We ran r2SCAN on MoZrSi2 [P21/m] and found that its volumetric mass density is 6.384 g/cm^3, its mean NN distance is 2.558 angstrom, its a-axis length is 5.054 angstrom, its b lattice parameter is 4.044 angstrom, its cell parameter along the c axis is 6.207 angstrom and its conventional-cell β is 93.72 °.

When ZnRhSr2 [R3m] is calculated with MACE-MPA-0 (machine-learned potential), the min. optical phonon freq. at Γ (imag. as negative) is 70.21 1/cm.